First-principles data

We ran DD-RSH-CAM on a substitutional cerium impurity at the germanium site in zinc-blende GeSi and found that its distance from the Ce atom to its nearest neighbour, Si (charge 0) is 2.78 Å and its displacement of the Ce atom from the lattice site (charge 0) is 1.21 Å.